Q: What does harmonic transition-state theory on rev-vdW-DF2 give for the reaction Rh(cod)(Cp)* → Rh(cod)* + (Cp)* on Rh(111) precovered with 7.6 O per nm² (1.57 nm² cell, cod: 1,5-cyclooctadiene) (remark: this method missed its lab check on clean surfaces' barriers; the layer rearranges into a higher form than its reference, and a lower one may exist; the layer has a lower arrangement that the search missed; the search may have missed a lower arrangement of the layer; the path may rise further; only an estimate, as no saddle converged; may be too fast, as any rise to the separated fragments isn't counted)?
A: The log₁₀ of the forward rate constant kf (s⁻¹) at 200 °C is 3.1, the log₁₀ of the forward rate constant kf (s⁻¹) at 300 °C is 4.9 and the log₁₀ of the forward rate constant kf (s⁻¹) at 400 °C is 6.1.